First-principles data

* reaction H2O2* → 2 OH* on Ir(111) precovered with 1.9 (MeCp) per nm², 1.61 nm² cell: harmonic transition-state theory on r2SCAN+rVV10//rev-vdW-DF2 (remark: the same calculation in rev-vdW-DF2 missed its lab check on clean surfaces' barriers; any barrier to entering the layer is left out; no saddle was found on the path) log10 of the reactive sticking probability at 300 °C, assuming no blocking by the layer 0.0
* HI(ads) → H(ads) + I(ads) on Ru(0001) at 11.8 nm⁻² O precoverage, 1.02 nm² cell: harmonic transition-state theory on optB88-vdW//rev-vdW-DF2 (remark: the same calculation in rev-vdW-DF2 missed its lab check on clean surfaces' barriers; any barrier to entering the layer is left out; the saddle is mainly another motion than the bond's breaking) log10 of the reactive sticking probability at 300 °C, assuming no blocking by the layer 0.0
* Cl elimination from adsorbed SiH2Cl2 to adsorbed SiH2Cl on Si-terminated PtSi(011) (lattice axes b < a < c) carrying 5.1 F/nm², 1.58 nm² cell: harmonic transition-state theory on RPBE//rev-vdW-DF2 log10 of the reactive sticking probability at 300 °C, assuming no blocking by the layer -28.8
* splitting of adsorbed Ta(CH3)3Cl2 into adsorbed Ta(CH2)(CH3)2Cl2 and one hydrogen adatom on Si-terminated TaSi2(10-12) with silicon predeposited at an areal density of 11.8 atoms/nm², 1.53 nm² cell: harmonic transition-state theory on RPBE//rev-vdW-DF2 (remark: the surface itself rearranges; only an estimate, as no saddle converged; may be too fast, as any rise to the separated fragments isn't counted) log₁₀ of the surface reaction probability per collision from the gas phase at 300 °C -25.1
* *SiH4 → *SiH3 + *H on Mo(321) predosed with fluorine to 10.8 atoms nm⁻², 1.11 nm² cell: harmonic transition-state theory on RPBE//rev-vdW-DF2 (remark: the saddle has no imaginary mode on a rigid slab; the layer rearranges into a higher form than its reference, and a lower one may exist) log10 of the reactive sticking probability at 300 °C, assuming no blocking by the layer -6.0
* reaction Co(tmeda)Cl2* → Co(tmeda)Cl* + Cl* on Si-terminated CoSi2(111) precovered with 2.7 N(CH3)2 per nm², 1.49 nm² cell, tmeda: tetramethylethylenediamine: harmonic transition-state theory on RPBE//rev-vdW-DF2 (remark: only an estimate, as no saddle converged; may be too fast, as any rise to the separated fragments isn't counted) log10 of the reactive sticking probability at 300 °C, assuming no blocking by the layer -18.0
* reaction Co(Me-amd)2* → Co(Me-amd)* + Me-amd* on Co/Si-terminated CoSi(100) precovered with 14.1 Si per nm², 1.56 nm² cell, Me-amd: N,N'-dimethylacetamidinate: harmonic transition-state theory on rev-vdW-DF2 (remark: this method missed its lab check on clean surfaces' barriers; the barrier may be far too high, as the path may not begin at the reactant's lowest pose; the surface itself rearranges; the saddle is mainly another motion than the bond's breaking; may be too fast, as any rise to the separated fragments isn't counted; DFT didn't follow the whole path) log₁₀ of the surface reaction probability per collision from the gas phase at 300 °C 0.0
* SiH3N(CH3)2* → SiH2N(CH3)2* + H* step on a NiSi(111) slab with Ni/Si termination and 1.9 Me-amd per nm² already adsorbed, 1.54 nm² cell, Me-amd: N,N'-dimethylacetamidinate: harmonic transition-state theory on rev-vdW-DF2 (remark: this method missed its lab check on clean surfaces' barriers; the layer rearranges into a higher form than its reference, and a lower one may exist; the search may have missed a lower arrangement of the layer; may be too fast, as any rise to the separated fragments isn't counted) log10 of the reactive sticking probability at 300 °C, assuming no blocking by the layer -0.5